Calculated properties

compound, space group, case, functional, remark, result
rhombohedral bismuth telluride, -, "point defect Nb_Bi, growth conditions chosen to minimise the dopant's formation energy, chemical potentials of -0.74 eV (Nb) and 0 eV (Bi) referenced to the elements", r2SCAN+rVV10 with HSE06 band edges, not checked against measurements, "defect formation energy ΔH_D,q (q = +2, E_F = E_V) 0.23 eV; defect formation energy ΔH_D,q (q = +1, E_F = E_V) 0.58 eV; defect formation energy ΔH_D,q (q = 0, E_F = E_V) 1.06 eV; defect formation energy ΔH_D,q (q = -1, E_F = E_V) 1.85 eV; defect formation energy at mid-gap 1.00 eV"
c-boron nitride, -, "point defect Pt_i, optimal growth conditions for doping, Pt at 0 eV on a chemical-potential scale where the pure element is 0", r2SCAN with HSE06 band edges, a lower state may be missing; the guest may have taken a host atom's site; not converged with the cell's size; not checked against measurements, "defect formation energy ΔH_D,q (q = +1, E_F = E_V) 16.53 eV; defect formation energy ΔH_D,q (q = 0, E_F = E_V) 19.44 eV; defect formation energy ΔH_D,q (q = -1, E_F = E_V) 23.27 eV; defect formation energy at mid-gap 19.42 eV"
tetragonal zirconia, -, "point defect Al_Zr, growth conditions chosen to minimise the dopant's formation energy, chemical potentials of -6.62 eV (Al) and -8.96 eV (Zr) referenced to the elements", r2SCAN with HSE06 band edges, not checked against measurements, "defect formation energy ΔH_D,q (q = +3, E_F = E_V) -2.08 eV"
cubic MgZn7Se8, F-43m, "point defect Br_Se, ordered alloy, 16e site, 3 Zn + 1 Mg neighbours at a mean 2.47 Å, most favourable growth conditions, Δμ_Br = -1.95 eV and Δμ_Se = -1.7 eV relative to the elements", r2SCAN with HSE06 band edges + a hydrogenic model with r2SCAN's band mass, not checked against measurements, "defect formation energy ΔH_D,q (q = 0, E_F = E_V) 1.63 eV"
Aurivillius-phase SrBi2Ta2O9, Cmc21, "B on O's site, on the 8b site with 1 Ta neighbours at a mean 1.89 Å, in the growth that favours it most, with chemical potentials relative to the elements of -3.26 eV for B and -2.25 eV for O", r2SCAN with HSE06 band edges, not checked against measurements, "defect formation energy ΔH_D,q (q = 0, E_F = E_V) 7.64 eV; defect formation energy ΔH_D,q (q = -1, E_F = E_V) 10.99 eV; defect formation energy ΔH_D,q (q = -2, E_F = E_V) 14.99 eV"
YAl3N4, Cm, "K on Al's site, an ordered alloy, on the 2a site with 4 N neighbours at a mean 1.95 Å, in the growth that favours it most, with chemical potentials relative to the elements of 0 eV for K and -2.23 eV for Al", r2SCAN with HSE06 band edges + a polaron self-interaction correction, the host itself is unstable; the chemical potentials are unsure; not checked against measurements, "defect formation energy ΔH_D,q (q = -1, E_F = E_V) 5.96 eV"
cubic lanthanum oxide, Ia-3, "point defect P_i, atoms exchanged with reservoirs of the pure elements", HSE06, a lower state may be missing; not checked against measurements, "defect formation energy ΔH_D,q (q = +3, E_F = E_V) -7.16 eV; defect formation energy ΔH_D,q (q = +1, E_F = E_V) -0.84 eV; defect formation energy ΔH_D,q (q = -1, E_F = E_V) 5.83 eV; defect formation energy ΔH_D,q (q = -3, E_F = E_V) 13.09 eV"
tetragonal GaAlSb2, P-4m2, "point defect Fe_i, chemically ordered alloy, growth conditions giving the lowest formation energy, Δμ(Fe) = -0.1 eV with respect to elemental Fe", r2SCAN+rVV10 with HSE06 band edges, a lower state may be missing; the defect may not keep this charge in a larger cell; not checked against measurements, "defect formation energy ΔH_D,q (q = +3, E_F = E_V) 2.39 eV; defect formation energy ΔH_D,q (q = -1, E_F = E_V) 3.92 eV"
stibnite antimony trisulfide, -, "point defect W_Sb, substituting at Wyckoff site 4c with 5 S around it at a mean 2.70 Å, best-case growth environment for doping, W at -1.68 eV and Sb at 0 eV versus their elemental reservoirs", r2SCAN+rVV10 with HSE06 band edges, the defect may not keep this charge in a larger cell; not checked against measurements, "defect formation energy ΔH_D,q (q = -3, E_F = E_V) 7.37 eV"
orthorhombic Sb2Se3, Pnma, "interstitial Zn, in the growth that favours it most, with chemical potentials relative to the elements of -1.18 eV for Zn", r2SCAN+rVV10 with HSE06 band edges, a lower state may be missing; not checked against measurements, "defect formation energy ΔH_D,q (q = +2, E_F = E_V) -0.57 eV; defect formation energy ΔH_D,q (q = +1, E_F = E_V) 0.67 eV; defect formation energy ΔH_D,q (q = 0, E_F = E_V) 1.15 eV; defect formation energy at mid-gap 0.84 eV"
tetragonal hafnium oxide, -, "point defect Co_Hf, growth conditions chosen to minimise the dopant's formation energy, chemical potentials of -1.77 eV (Co) and -9.07 eV (Hf) referenced to the elements", r2SCAN with HSE06 band edges, not checked against measurements, "defect formation energy ΔH_D,q (q = +6, E_F = E_V) -6.61 eV; defect formation energy ΔH_D,q (q = +5, E_F = E_V) -4.46 eV; defect formation energy ΔH_D,q (q = +4, E_F = E_V) -3.66 eV; defect formation energy ΔH_D,q (q = +3, E_F = E_V) -1.91 eV; defect formation energy ΔH_D,q (q = +2, E_F = E_V) -0.47 eV; defect formation energy ΔH_D,q (q = +1, E_F = E_V) 1.27 eV"
tetragonal MgZnSe2, P-4m2, "point defect Cl_Se, ordered alloy, under the most favorable growth conditions for the defect, Δμ_Cl = -2.7 eV and Δμ_Se = -1.66 eV relative to the elemental phases", r2SCAN+rVV10 with HSE06 band edges + a hydrogenic model with r2SCAN's band mass, not checked against measurements, "defect formation energy ΔH_D,q (q = 0, E_F = E_V) 1.89 eV"